wurtzite ZnO (space group P63mc, #186), Cu-Ga pair (Cu_{Zn}–Ga_{Zn}), charge state 0 by r²SCAN (remark: such values missed their lab check, which had only other elements) → Zn 2p binding energy shift relative to defect-free bulk in the initial-state approximation (single atom 2.7 Å from the defect centre) 0.08 eV, Zn 2p binding energy shift relative to defect-free bulk in the initial-state approximation (single atom 2.8 Å from the defect centre) 0.00 eV, Zn 2p binding energy shift relative to defect-free bulk in the initial-state approximation (single atom 3.5 Å from the defect centre) -0.12 eV, Zn 2p binding energy shift relative to defect-free bulk in the initial-state approximation (single atom 4.0 Å from the defect centre) -0.03 eV, initial-state Zn 2p core-level binding-energy shift relative to the perfect crystal (single atom 4.1 Å from the defect center, lower value of the 2 inequivalent sites at that distance) -0.17 eV, initial-state Zn 2p core-level binding energy shift relative to the pristine crystal for an atom 4.1 Å from the defect center (higher value of 2 inequivalent site types at that distance) -0.10 eV